Computed values

Task: estimate the r2SCAN result for substitutional S on the Co sublattice at the Σ9 (221)[1-10] symmetric tilt boundary in fluorite CoSi2 (0.79 solute atoms per nm²) (remark: not checked against measurements; the solute's site lies off the boundary plane).
Answer: most-stable-site segregation energy, bulk CoSi2 same-site reference, negative when bound 0.12 eV